DFT results

When Cs4UGe8O20 (space group P2_1/c) is calculated with r2SCAN+U, the dNN(Ge–O) is 1.72 Å, the dNN(U–O) is 2.20 Å and the dNN(Cs–O) is 3.03 Å. When intermetallic Ce2PtIn8 (space group P4/mmm) is calculated with r2SCAN, the Ce 5d contribution to N(EF) in states per eV per Ce atom is 0.43, the Ce 4f contribution to N(EF) in states per eV per Ce atom is 0.77, the Pt 5d contribution to N(EF) in states per eV per Pt atom is 0.17, the In 5s contribution to N(EF) in states per eV per In atom is 0.057 and the In 5p contribution to N(EF) in states per eV per In atom is 0.22. When the thallium bromide TlBr5 (space group Cm) is calculated with r2SCAN+rVV10, the hole density-of-states effective mass is 2.0 m_e, the effective density of states at the valence band edge at room temperature is 6.9e+19 per cm³ and the splitting of the top two valence bands is 0.37 eV. We ran r2SCAN+rVV10 shifted to the HSE06 gap on C4H9NO3 (space group P2_12_12_1) and found that its refractive index at 589 nm for light polarized along a is 1.65, its refractive index along the b axis at 589 nm is 1.55 and its real part of the refractive index for E ∥ c at 589 nm is 1.61. When Y4Pd3Ga16 (space group P4/mmm) is calculated with r2SCAN, the real part ε1 of the complex permittivity for 633 nm light is -4.7 and the ε″(633 nm) is 32. When the barium palladium tin antimonide BaPdSnSb (space group Cmcm) is calculated with r2SCAN+rVV10, the real part ε1 of the complex permittivity for 633 nm light is -3.1 and the ε″(633 nm) is 17. When the zinc manganese oxide ZnMn2O6 (space group P-31m) is calculated with r2SCAN+U, the d ln M/d ln V is 0.68 and the hydrostatic bulk modulus is 156 GPa. When intermetallic YMgPtCu (space group F-43m) is calculated with r2SCAN, the real part ε1 of the complex permittivity for 633 nm light is -7.9 and the ε″(633 nm) is 6.4. We ran r2SCAN+rVV10 on C8H11N4NaO8 (space group P-1) and found that its formation energy is -0.76 eV per atom. When intermetallic La4MgIn2 (space group R-3m) is calculated with r2SCAN, the La 5d contribution to N(EF) in states per eV per La atom is 0.83, the La 4f contribution to N(EF) in states per eV per La atom is 0.053, the In 5s contribution to N(EF) in states per eV per In atom is 0.015 and the In 5p contribution to N(EF) in states per eV per In atom is 0.24. When CoRhGe (space group P4/nmm) is calculated with r2SCAN, the Co 3d contribution to N(EF) in states per eV per Co atom is 0.47, the Rh 4d contribution to N(EF) in states per eV per Rh atom is 0.34, the Ge 4s contribution to N(EF) in states per eV per Ge atom is 0.035 and the Ge 4p contribution to N(EF) in states per eV per Ge atom is 0.14. When the 119Sn Mössbauer spectrum of MgSn3Br2Cl6 (space group C2/m) is calculated with r2SCAN+rVV10, the mean IS (vs. CaSnO3 or SnO2) is 4.32 mm/s. We ran r2SCAN+rVV10 on the potassium protactinium plutonium selenide K3PaPu3Se8 (space group R-3m) and found that its dNN(Pa–Se) is 2.86 Å, its dNN(Pu–Se) is 2.93 Å and its dNN(K–Se) is 3.30 Å. When Bi2O2(SeO4) (space group Ccce) is calculated with r2SCAN, the electron density-of-states effective mass is 0.67 m_e, the electron effective density of states (Nc) at room temperature is 1.4e+19 per cm³, the energy separation to the next conduction band is 0.84 eV, the mh is 2.2 m_e, the hole density-of-states effective mass is 5.3 m_e and the effective density of states at the valence band edge at room temperature is 3.1e+20 per cm³. We ran r2SCAN+U on the manganese uranium plutonium oxide Mn2UPuO8 (space group Cmmm) and found that its magnetization is 0.92 T and its spin polarisation at the Fermi level is 100 %. We ran r2SCAN on intermetallic YAu (space group Cmcm) and found that its dNN(Y–Au) is 3.01 Å.